Simulation summary

When Li3Nb6O11 [P-3m1] is calculated with r2SCAN, the Fermi-level DOS projected onto Nb 4d orbitals (per eV per Nb atom) is 0.098 and the Fermi-level DOS projected onto O 2p orbitals (per eV per O atom) is 0.013.
We ran r2SCAN on SnAg₆F₁₂ [R-3] and found that its Fermi-level DOS projected onto Ag 4d orbitals (per eV per Ag atom) is 0.94, its Fermi-level DOS projected onto Sn 5s orbitals (per eV per Sn atom) is 0.012, its Fermi-level DOS projected onto Sn 5p orbitals (per eV per Sn atom) is 0.009 and its Fermi-level DOS projected onto F 2p orbitals (per eV per F atom) is 0.19.
When ordered Hf₀.₂₅Ti₀.₇₅P [P3m1] is calculated with r2SCAN, the Fermi-level DOS projected onto Hf 5d orbitals (per eV per Hf atom) is 0.42, the Fermi-level DOS projected onto Ti 3d orbitals (per eV per Ti atom) is 0.74 and the Fermi-level DOS projected onto P 3p orbitals (per eV per P atom) is 0.040.
When Ni₂Zr₃ [Immm] is calculated with r2SCAN, the Fermi-level DOS projected onto Zr 4d orbitals (per eV per Zr atom) is 0.94 and the Fermi-level DOS projected onto Ni 3d orbitals (per eV per Ni atom) is 0.36.
When Rh₃Sc₂Si [R-3m] is calculated with r2SCAN, the Fermi-level DOS projected onto Sc 3d orbitals (per eV per Sc atom) is 0.54, the Fermi-level DOS projected onto Rh 4d orbitals (per eV per Rh atom) is 0.44 and the Fermi-level DOS projected onto Si 3p orbitals (per eV per Si atom) is 0.46.
We ran r2SCAN on Co₄Si [P-1] and found that its Fermi-level DOS projected onto Co 3d orbitals (per eV per Co atom) is 0.78 and its Fermi-level DOS projected onto Si 3p orbitals (per eV per Si atom) is 0.21.
We ran r2SCAN on GaAu₄La [Cmcm] and found that its Fermi-level DOS projected onto La 5d orbitals (per eV per La atom) is 0.71, its Fermi-level DOS projected onto La 4f orbitals (per eV per La atom) is 0.097, its Fermi-level DOS projected onto Au 5d orbitals (per eV per Au atom) is 0.088, its Fermi-level DOS projected onto Ga 4s orbitals (per eV per Ga atom) is 0.075 and its Fermi-level DOS projected onto Ga 4p orbitals (per eV per Ga atom) is 0.60.
We ran r2SCAN on Fe3CoAs8 [P2/m] and found that its Fermi-level DOS projected onto Fe 3d orbitals (per eV per Fe atom) is 0.22, its Fermi-level DOS projected onto Co 3d orbitals (per eV per Co atom) is 0.13, its Fermi-level DOS projected onto As 4s orbitals (per eV per As atom) is 0.009 and its Fermi-level DOS projected onto As 4p orbitals (per eV per As atom) is 0.072.
We ran r2SCAN on Ni6GaAl2 [P-3m1] and found that its Fermi-level DOS projected onto Ni 3d orbitals (per eV per Ni atom) is 0.74, its Fermi-level DOS projected onto Ga 4s orbitals (per eV per Ga atom) is 0.041, its Fermi-level DOS projected onto Ga 4p orbitals (per eV per Ga atom) is 0.27 and its Fermi-level DOS projected onto Al 3p orbitals (per eV per Al atom) is 0.23.
When PtV₃N [Pmmm] is calculated with r2SCAN, the Fermi-level DOS projected onto V 3d orbitals (per eV per V atom) is 0.69, the Fermi-level DOS projected onto Pt 5d orbitals (per eV per Pt atom) is 0.16 and the Fermi-level DOS projected onto N 2p orbitals (per eV per N atom) is 0.061.
When FeSe₂F₂ [Cmmm] is calculated with r2SCAN+rVV10, the Fermi-level DOS projected onto Fe 3d orbitals (per eV per Fe atom) is 0.98, the Fermi-level DOS projected onto Se 4p orbitals (per eV per Se atom) is 0.56 and the Fermi-level DOS projected onto F 2p orbitals (per eV per F atom) is 0.018.
When Mn4FeGa [C2/m] is calculated with r2SCAN, the Fermi-level DOS projected onto Mn 3d orbitals (per eV per Mn atom) is 0.30, the Fermi-level DOS projected onto Fe 3d orbitals (per eV per Fe atom) is 0.45, the Fermi-level DOS projected onto Ga 4s orbitals (per eV per Ga atom) is 0.031 and the Fermi-level DOS projected onto Ga 4p orbitals (per eV per Ga atom) is 0.30.
We ran r2SCAN on Sn₂Pd₉Ba₃ [Immm] and found that its Fermi-level DOS projected onto Ba 5d orbitals (per eV per Ba atom) is 0.23, its Fermi-level DOS projected onto Pd 4d orbitals (per eV per Pd atom) is 0.22, its Fermi-level DOS projected onto Sn 5s orbitals (per eV per Sn atom) is 0.098 and its Fermi-level DOS projected onto Sn 5p orbitals (per eV per Sn atom) is 0.35.
We ran r2SCAN on Sr3Cu2In3 [C2/m] and found that its Fermi-level DOS projected onto Sr 4d orbitals (per eV per Sr atom) is 0.40, its Fermi-level DOS projected onto Cu 3d orbitals (per eV per Cu atom) is 0.099, its Fermi-level DOS projected onto In 5s orbitals (per eV per In atom) is 0.035 and its Fermi-level DOS projected onto In 5p orbitals (per eV per In atom) is 0.66.
We ran r2SCAN on Pt₁₂MgB₄ [Im-3] and found that its Fermi-level DOS projected onto Pt 5d orbitals (per eV per Pt atom) is 0.45 and its Fermi-level DOS projected onto B 2p orbitals (per eV per B atom) is 0.14.
We ran r2SCAN on Fe₄MoMg [F-43m] and found that its Fermi-level DOS projected onto Mo 4d orbitals (per eV per Mo atom) is 0.92 and its Fermi-level DOS projected onto Fe 3d orbitals (per eV per Fe atom) is 0.45.
When Zr₄AuC₂Bi [P-6m2] is calculated with r2SCAN, the Fermi-level DOS projected onto Zr 4d orbitals (per eV per Zr atom) is 0.85, the Fermi-level DOS projected onto Au 5d orbitals (per eV per Au atom) is 0.12, the Fermi-level DOS projected onto C 2p orbitals (per eV per C atom) is 0.15, the Fermi-level DOS projected onto Bi 6s orbitals (per eV per Bi atom) is 0.011 and the Fermi-level DOS projected onto Bi 6p orbitals (per eV per Bi atom) is 0.26.
When Ga₃Mo₂Hf₄C₃ [C2/c] is calculated with r2SCAN, the Fermi-level DOS projected onto Hf 5d orbitals (per eV per Hf atom) is 0.34, the Fermi-level DOS projected onto Mo 4d orbitals (per eV per Mo atom) is 0.59, the Fermi-level DOS projected onto Ga 4s orbitals (per eV per Ga atom) is 0.012, the Fermi-level DOS projected onto Ga 4p orbitals (per eV per Ga atom) is 0.13 and the Fermi-level DOS projected onto C 2p orbitals (per eV per C atom) is 0.065.
We ran r2SCAN on ZnCa₂Si₃ [Imm2] and found that its Fermi-level DOS projected onto Ca 3d orbitals (per eV per Ca atom) is 0.39, its Fermi-level DOS projected onto Zn 3d orbitals (per eV per Zn atom) is 0.011 and its Fermi-level DOS projected onto Si 3p orbitals (per eV per Si atom) is 0.27.
When YPd7Cu5 [Imm2] is calculated with r2SCAN, the Fermi-level DOS projected onto Y 4d orbitals (per eV per Y atom) is 0.27, the Fermi-level DOS projected onto Pd 4d orbitals (per eV per Pd atom) is 0.21 and the Fermi-level DOS projected onto Cu 3d orbitals (per eV per Cu atom) is 0.088.
When Zn₃Ni₂Y₂ [C2/m] is calculated with r2SCAN, the Fermi-level DOS projected onto Y 4d orbitals (per eV per Y atom) is 0.74, the Fermi-level DOS projected onto Ni 3d orbitals (per eV per Ni atom) is 0.36 and the Fermi-level DOS projected onto Zn 3d orbitals (per eV per Zn atom) is 0.011.
We ran r2SCAN on Ni₁₂Ho₂As₇ [P-6] and found that its Fermi-level DOS projected onto Ho 5d orbitals (per eV per Ho atom) is 0.47, its Fermi-level DOS projected onto Ni 3d orbitals (per eV per Ni atom) is 0.60, its Fermi-level DOS projected onto As 4s orbitals (per eV per As atom) is 0.023 and its Fermi-level DOS projected onto As 4p orbitals (per eV per As atom) is 0.29.
When InPd₄Sr₂Ge₃ [P-4m2] is calculated with r2SCAN, the Fermi-level DOS projected onto Sr 4d orbitals (per eV per Sr atom) is 0.49, the Fermi-level DOS projected onto Pd 4d orbitals (per eV per Pd atom) is 0.29, the Fermi-level DOS projected onto In 5s orbitals (per eV per In atom) is 0.061, the Fermi-level DOS projected onto In 5p orbitals (per eV per In atom) is 0.56, the Fermi-level DOS projected onto Ge 4s orbitals (per eV per Ge atom) is 0.048 and the Fermi-level DOS projected onto Ge 4p orbitals (per eV per Ge atom) is 0.61.
We ran r2SCAN on Ga₂Zn₃Ca [Immm] and found that its Fermi-level DOS projected onto Ca 3d orbitals (per eV per Ca atom) is 0.32, its Fermi-level DOS projected onto Zn 3d orbitals (per eV per Zn atom) is 0.009, its Fermi-level DOS projected onto Ga 4s orbitals (per eV per Ga atom) is 0.025 and its Fermi-level DOS projected onto Ga 4p orbitals (per eV per Ga atom) is 0.38.